Formula & Space group & Theory & Mixing energy relative to Hg$_3$Zn$_2$S$_5$ and Cd$_3$Zn$_2$S$_5$ in the Cm structure [meV per atom] \\
\hline
ordered Cd$_{0.4}$Hg$_{0.2}$Zn$_{0.4}$S & #8 & HSE06 hybrid DFT & 0.145 \\